Calculated properties

PET-OMAD-S (machine-learned potential) gives orthorhombic SrCa (Pmma) an enthalpy of mixing ΔH_mix with respect to pure P63/mmc strontium and P63/mmc calcium of 11.75 meV/atom.